Simulation summary

| Compound | Space group | Functional | Remark | Calculated band gap [eV] | experiment |
|---|---|---|---|---|---|
| CaFe2O4-type Dy₂BaO₄ | - | HSE06 | 4f levels left out | 4.8 | - |
| CdBeS2 | Pna21 | HSE06 | - | 3.6 | - |
| Sr₄As₂O | I4/mmm | HSE06 | - | 1.8 | - |
| ordered Mg₀.₅Zn₀.₅Se | Pmn2₁ | HSE06 | - | 3.0 | - |
| tetragonal Nb₄N₃ | - | PBEsol | - | 0.0 | NbN0.75 (alloy): band gap = 0 eV (metallic, no gap) |
| Al₃YN₄ | Cm | r2SCAN | - | 3.0 | - |
| ZrY₂O₅ | C2/m | HSE06 | - | 5.2 | - |
| CsDyBeTe3 | Cmcm | HSE06 | 4f levels left out | 2.0 | - |